Simulation summary

Compound; Space group; Method; Remark; Result
LiFeTi2O6; R3; r²SCAN+rVV10; not the ground state; largest spin moment on one atom 4.017 μB
Sr2FeRuO6; Fm-3m; PBEsol; doubtful; volume 12 Å³ per atom